Calculated properties

| Formula | Symmetry | System | Method | Near-Fermi-level density of states (DOS, window half-width ≈ 0.2 eV) [states/eV per atom] |
|---|---|---|---|---|
| Y2IrNi3 | R-3m | on the lattice of Sc2IrNi3 | AM05 | 0.825 |